{"compound": "trigonal diiron silicide", "space_group": "P3̄m1, trigonal", "method": "PBEsol+DMFT", "maximum dynamically screened moment of a d shell in the paramagnetic state [μB]": 2.301, "maximum short-time (τ = 0) d-shell moment [μB]": 2.572}
{"compound": "orthorhombic BeHg₂Se₂Te", "space_group": "Imm2, orthorhombic", "method": "hybrid DFT (HSE06)", "average electron effective mass [m₀]": 0.08}
{"compound": "HgZnTe2", "space_group": "P-4m2", "system": "+3% biaxial strain in the (001) plane", "method": "PET-OMat-S (machine-learned potential)", "atomic volume [A^3/atom]": 34}
{"compound": "tetragonal ZnCdTe₂", "space_group": "P4̄m2, tetragonal", "system": "superlattice, 3/3 stacking", "method": "bond-order (force field)", "atomic volume [A^3/atom]": 31}
{"compound": "orthorhombic Gd₂Ni₂Si₅Ge", "space_group": "Amm2, orthorhombic", "method": "DFT (r2SCAN)", "density of states within about 0.2 eV of the Fermi energy [states/eV per atom]": 0.266, "spin polarisation near the Fermi level [%]": 6.75, "polycrystalline shear modulus in the Voigt-Reuss-Hill approximation [GPa]": 66.75, "aggregate Young's modulus Y (VRH) [GPa]": 168.4, "maximum local spin moment [μB]": 7.074, "Poisson's ratio (Voigt–Reuss–Hill average)": 0.261}
{"compound": "monoclinic SrCaAg₄S₄", "space_group": "C2/m, monoclinic", "system": "with the lattice vectors of BaCaAg₄S₄", "method": "DFT-PBEsol", "softest optical mode frequency at q = 0 (negative if unstable) [cm-1]": 41.14}
{"compound": "LaYInZn", "space_group": "F-43m", "method": "hybrid DFT (HSE06)", "formation enthalpy [eV per atom]": -0.5}
{"compound": "tetragonal CsCd₄P₃", "space_group": "P4/mmm, tetragonal", "method": "hybrid DFT (HSE06)", "calculated minimum direct band gap [eV]": 1.202}